We ran Boltzmann equation in the hybrid HSE06 on HgCd2S3 (Imm2, No. 44) (temperature: 300) and found that its HSE06 lattice thermal conductivity κ_lat at 300 K, averaged over x, y and z is 2.98 W m-1 K-1, its lattice contribution to the thermal conductivity at 300 K, minimized over direction (Boltzmann equation, HSE06 hybrid functional) is 2.63 W m-1 K-1, its κL anisotropy (max/min) at 300 K from the HSE06 phonon BTE is 1.34, its phonon ⟨Γ/ω⟩ at 300 K (HSE06, BTE) is 1.99 % and its fractional contribution of the wave-like channel to κph at T = 300 K (BTE, HSE06 force constants) is 3.23 %.